When Rh2SiTe2 (space group No. 164) is calculated with the learned potential PET-MAD, at its own relaxed structure and not DFT's, the volume V after geometry optimisation with a machine-learned force field is 20.98 Å³ per atom, the ML-potential energy of formation for structures optimised with the same potential is -0.483 eV per atom and the MLIP energy above competing phases (MLIP-relaxed structures) is 133 meV atom⁻¹.

We ran the learned potential PET-MAD, at its own relaxed structure and not DFT's on Li2SrCu3 (space group No. 191) and found that its volume V after geometry optimisation with a machine-learned force field is 16.73 Å³ per atom, its ML-potential energy of formation for structures optimised with the same potential is 0.013 eV per atom and its MLIP energy above competing phases (MLIP-relaxed structures) is 68 meV atom⁻¹.